{"formula": "AgNiF5", "sg": "C2/c", "xc": "r²SCAN+U", "second-order elastic constant C44 [GPa]": 4.9, "second-order elastic constant C55 [GPa]": 23.3, "second-order elastic constant C66 [GPa]": 16.2, "second-order elastic constant C15 [GPa]": -12.8, "second-order elastic constant C25 [GPa]": 14.2, "second-order elastic constant C35 [GPa]": -14.5}
{"formula": "In2GaBi", "sg": "P2_1/m", "xc": "r²SCAN+rVV10", "g(E_F) [per eV per atom]": 0.46}
{"formula": "NaCu2RuCl8", "sg": "P-1", "xc": "r²SCAN+U+rVV10", "average QTAIM charge of Na [e]": 0.89, "average QTAIM charge of Cu [e]": 0.82, "average QTAIM charge of Ru [e]": 1.42, "average QTAIM charge of Cl [e]": -0.49}
{"formula": "SrLaMo2O8", "sg": "I-4", "xc": "r²SCAN+U", "Mo–O nearest-neighbor distance [Å]": 1.78, "La–O nearest-neighbor distance [Å]": 2.46, "Sr–O nearest-neighbor distance [Å]": 2.58}